Computed values

## silyl-transfer reaction WCl5 + SiH2Cl2 → W(SiHCl2)Cl4 + HCl in the gas phase
transition-state theory with Eckart tunneling on ωB97M-V//ωB97X-D3(BJ) results
remark: not checked against measurements; strong spin-orbit coupling is left out
log10 of the reaction efficiency k/k_coll at 100 °C in the high-pressure limit: -23.1
log10 of the reaction efficiency k/k_coll at 200 °C in the high-pressure limit: -19.3
log10 of the reaction efficiency k/k_coll at 300 °C in the high-pressure limit: -16.8
log10 of the reaction efficiency k/k_coll at 400 °C in the high-pressure limit: -15.0

## gas-phase reaction MoOCl4 + Si(NH2)(OSiH3)3 → MoO(NH2)Cl3 + SiCl(OSiH3)3, second reactant: a molecular model of an amino group on oxide; surface modeled: silicon oxynitride
transition-state theory with Eckart tunneling on ωB97M-V//ωB97X-D3(BJ) results
remark: not checked against measurements
log10 of the reaction efficiency k/k_coll at 100 °C in the high-pressure limit: -10.9
log10 of the reaction efficiency k/k_coll at 200 °C in the high-pressure limit: -10.4
log10 of the reaction efficiency k/k_coll at 300 °C in the high-pressure limit: -10.1
log10 of the reaction efficiency k/k_coll at 400 °C in the high-pressure limit: -9.8

## bare molybdenum(110), reaction MoO2Cl2 → MoO2Cl* + Cl* at a full inhibitor layer of hexanethiol (bound by HexSH → C6H13* + S* + ½ H2; 2.6 per nm²), less one molecule per cell,, 10 Pa gas pressure, 1.54 nm² cell
transition-state theory on optB88-vdW//r²SCAN+rVV10 results
remark: not checked against measurements; an upper limit; with estimated vibrations
log10 of the reaction probability at 400 °C: 0.0

## amorphous Al2O3 with 7.2 OH per nm², reaction [C4H12NSi]* + Mo(C6H6)2 → [C4H12NSi]Mo(C6H6)* + C6H6 at a full inhibitor layer of bis(dimethylamino)dimethylsilane (bound by SiMe2(NMe2)2 + H* → SiC4H12N* + C2H7N; 1.8 per nm²), 1.11 nm² cell, gas at 10 Pa
transition-state theory on rev-vdW-DF2//r²SCAN+rVV10 results
remark: not checked against measurements; a structure isn't fully relaxed; from a constrained structure, not a true saddle; one patch of a glass that a learned potential made; the slab has a lower form; the true top may be higher; with estimated vibrations
log10 of the reaction probability at 250 °C: -20.9